Simulation summary

Si₀.₅Ge₀.₅(100)-(2×1):H (one H per dimer atom), etch step H2O2(g) → H2O (near the surface, with no covalent bond to it) + O (on a further Ge and its neighbour Si), with the surface's Ge-Si parted (the first reaction of H2O2 near the Si-Si back bond of (*GeH)(*Si)2SiH), near the site: one Si that starts bonded to Si at 2.35, Ge at 2.38, Ge at 2.40 and Ge at 2.41 Å, 1.22 nm² cell by HSE06-D3(BJ)//r2SCAN+rVV10 (remark: a structure isn't fully relaxed; its k-points omit Γ, so the gap may be too wide; one random arrangement of the alloy) => computed gap of the thin slab with its surface states (at the transition state) 0.95 eV